Task: estimate the LDA result for the (100) surface of YRh2Si2 [I4/mmm] (6.0 Å film).
Answer: density of states N(E) averaged over approximately EF ± 0.2 eV 0.637 states/eV per atom

Q: What does PBE give for the (001) surface of PdSbTe [P213] (13.3 Å film)?
A: The density of states N(E) averaged over approximately EF ± 0.2 eV is 0.447 states/eV per atom.